| Formula | Case | Theory | Remark | Total-energy difference, final state (relaxed slab, departed species at rest) minus initial state (undisturbed slab, free projectile) [eV] |
|---|---|---|---|---|
| F-passivated 2×1 Si(100) surface with each dimer atom capped by a single F | one impact of a neutral 15 eV Ar atom, incident along the normal, aimed at a point 0.1 Å from the highest atom, which is F, on a line that passes 0.11 Å from F 1.5 Å above the top and 0.60 Å from Si at the top, slab at 0 K | RPBE on r2SCAN geometries | not checked against measurements; one trajectory, not a mean | 3.76 |